Computed values

compound & symmetry & system & theory & remark & surface energy [J/m²] & measured \\
\hline
hexagonal Cu3Sn & P63/mmc & (10-10)-oriented surface, 4.8 Å film & DFT-PBEsol & - & 0.95 & - \\
YPdGe2 & Cmcm & (001) surface, 8.5 Å film & DFT-PBEsol & - & 1.03 & - \\
rhombohedral BaRhCu2 & R3m & (11-20)-oriented surface, 8.6 Å film & PET-OMat-S (machine-learned potential) & - & 0.86 & - \\
trigonal ScRu3Sn2 & P-3m1 & (10-10)-oriented surface, 3.9 Å film & BEEF-vdW & doubtful: it includes the strain energy of another functional's geometry & 1.83 & - \\
monoclinic Ga3NPSb & Cm & (010)-oriented surface, 5.6 Å film & DFT-PBEsol & - & 0.66 & - \\
monoclinic TiMoTaC3 & C2/m & (010)-oriented surface, 9.3 Å film & DFT-PBEsol & - & 3.59 & - \\
monoclinic Ta2SnO6 & C2/m & (010)-oriented surface, 7.7 Å film & DFT-HSE06 & - & 0.54 & - \\
CaCu2As2 & P4/nmm & (100) surface, 6.2 Å film & DFT-HSE06 & doubtful: it includes the strain energy of another functional's geometry & 0.80 & - \\
tetragonal Zr2AgAl & I4/mmm & (100)-oriented surface, 8.6 Å film & mBEEF & doubtful: it includes the strain energy of another functional's geometry & 1.55 & - \\
calcium carbonate-IIIb & - & (100)-oriented surface, 8.7 Å film & MACE-MPA-0 (machine-learned potential) & - & 0.49 & CaCO3 (R-3c): surface energy = 0.23 J/m² (single crystal, solid-vapour) \\
Ir3Zn2Ga & Cmmm & (010) surface, 6.4 Å film & DFT-r2SCAN & - & 2.02 & - \\
CoAuCu4Sn6 & P-3m1 & (10-10) surface, 3.5 Å film & DFT-HSE06 & doubtful: it includes the strain energy of another functional's geometry & 0.61 & - \\
tetragonal ScV2Ga4 & I4/mmm & (101)-oriented surface, 12.0 Å film & PET-OMAD-S (machine-learned potential) & - & 1.59 & - \\
NiAgCu2In2 & P3m1 & (11-20) surface, 4.4 Å film & optPBE-vdW & doubtful: it includes the strain energy of another functional's geometry & 0.79 & - \\
RhSb & Pnma & (001) surface, 6.3 Å film & DFT (LDA) & doubtful: it includes the strain energy of another functional's geometry & 1.18 & - \\
tetragonal SrZn2Ge2 & P4/nmm & (100)-oriented surface, 8.7 Å film & PET-OMat-S (machine-learned potential) & - & 0.61 & - \\
orthorhombic GaAl2PAs2 & Immm & (001)-oriented surface, 17.0 Å film & DFT (LDA) & doubtful: it includes the strain energy of another functional's geometry & 0.88 & - \\
orthorhombic YGe & Pnma & (100)-oriented surface, 3.9 Å film & optB86b-vdW & doubtful: it includes the strain energy of another functional's geometry & 1.74 & - \\
tetragonal AlSnS2 & I4/mcm & (100)-oriented surface, 11.7 Å film & r²SCAN+SOC & - & 0.10 & - \\
GaAl4As4Sb & I-4m2 & (100) surface, 4.1 Å film & r²SCAN+rVV10 & doubtful: it includes the strain energy of another functional's geometry & 0.72 & - \\
WMo2Ru3 & P-6m2 & (11-20) surface, 4.1 Å film & DFT (LDA) & doubtful: it includes the strain energy of another functional's geometry & 3.37 & - \\
cubic CdHfF6 & Fm-3m & (001)-oriented surface, 8.4 Å film & DFT-PBEsol & - & 0.27 & - \\
rhombohedral STO & R-3 & (10-11)-oriented surface, 8.9 Å film & DFT-r2SCAN & - & 0.80 & - \\
trigonal Mg7Pd2Ag & P3m1 & (11-20)-oriented surface, 4.6 Å film & DFT-PBEsol & - & 0.81 & - \\
rhombohedral Ag7Cu2 & R-3 & (10-11)-oriented surface, 8.3 Å film & DFT-HSE06 & doubtful: it includes the strain energy of another functional's geometry & 0.98 & - \\
tetragonal lithium orthoniobate & I4/mmm & (100)-oriented surface, 4.1 Å film & optB88-vdW & doubtful: it includes the strain energy of another functional's geometry & 0.63 & - \\
triclinic Ti5Mo & P-1 & (110)-oriented surface, 5.3 Å film & HSEsol & doubtful: it includes the strain energy of another functional's geometry & 2.55 & - \\
orthorhombic In5PAs3Sb & Imm2 & (100)-oriented surface, 8.7 Å film & r²SCAN+SOC & doubtful: it includes the strain energy of another functional's geometry & 0.54 & - \\
Ti4SnBiN2 & P-6m2 & (11-20) surface, 8.0 Å film & AM05 & doubtful: it includes the strain energy of another functional's geometry & 1.55 & - \\
tetragonal RaFAt & P4/nmm & (101)-oriented surface, 8.3 Å film & DFT-HSE06 & - & 0.29 & - \\
Hf5MoRu4 & P4/mmm & (110) surface, 9.1 Å film & HISS & doubtful: it includes the strain energy of another functional's geometry & 2.84 & - \\
tetragonal PdTeI & P42/mmc & (001)-oriented surface, 11.2 Å film & HSE12 & doubtful: it includes the strain energy of another functional's geometry & 0.08 & - \\